formula	space group	case	method	remark	result
tetragonal Li2Rh2ZnAl2Si	P-4m2	-	r²SCAN	-	magnetization M 0.00 Bohr magnetons per atom
Th6Pt4Sn3	I4/mcm	interstitial H	r²SCAN	-	binding energy for single-H insertion 0.97 eV; partial atomic volume of a single added H atom 0.5 Å^3; difference in total cell magnetic moment (with minus without one interstitial H atom) 0.00 Bohr magnetons
Ba3Si2Se2	P21/m	-	HSE06	-	calculated Eg (direct) 1.65 eV; calculated Eg^SOC 1.64 eV
LaScSiS	Cmcm	-	r²SCAN	-	ρ_calc 4.62 g/cm3; E_hull (compound itself excluded from the hull) 69 meV per atom; cohesive energy 5.48 eV/atom; electronic DOS g(EF) 0.55 per eV per atom
tetragonal CsOs16Si14Sb2	I4/mmm	-	r²SCAN	-	V/N 15.1 Å³/atom
monoclinic BiAlS3	C2/m	-	r2SCAN+rVV10	-	V/N 24.4 Å³/atom
monoclinic AgBi11In20O48	C2	-	r2SCANh	the magnetic order is undecided	maximum local magnetic moment 0.22 Bohr magnetons; μ0M 0.02 T; energy gain of the FM state over the most stable alternative spin configuration 0.0 meV per magnetic atom
hexagonal RuOs	P-6m2	-	r²SCAN	-	magnetization M 0.00 Bohr magnetons per atom
monoclinic VO(SO4)	Cc	-	r2SCAN+U+rVV10	-	bulk modulus K 83 GPa
Mg15ZnS16	Cmm2	-	r²SCAN	-	energy of the self-trapped hole level above the valence band maximum 1.63 eV; energy gain upon hole self-trapping 0.37 eV
monoclinic V47CrGa15BC16	Pm	-	r²SCAN	-	magnetization M 0.00 Bohr magnetons per atom
Li2Nd2Si3	Cmcm	-	r²SCAN	-	ρ_calc 4.60 g/cm3; E_hull (compound itself excluded from the hull) -15 meV per atom; electronic DOS g(EF) 0.14 per eV per atom
monoclinic Na2MgSiTe4	Pc	-	HSE06	-	V/N 35.7 Å³/atom
K2ZrSnTe4	P2/c	(10-1) surface	r2SCAN+rVV10	-	surface energy 0.30 J/m^2
CuS4O13	C2/c	-	r2SCAN+U+rVV10	the magnetic order is undecided	maximum local magnetic moment 0.79 Bohr magnetons; μ0M 0.05 T; energy gain of the FM state over the most stable alternative spin configuration 0.0 meV per magnetic atom
trigonal Ca2MgSn3Te6	P-3m1	H interstitial defect	r2SCAN, against HSE06's band edges	-	donor transition level below the conduction band minimum 0.93 eV; acceptor level above the VBM 0.19 eV; distance of the deepest charge transition level from the closer band edge 0.19 eV; ΔE_form(H_i, q = +1) at the VBM 1.69 eV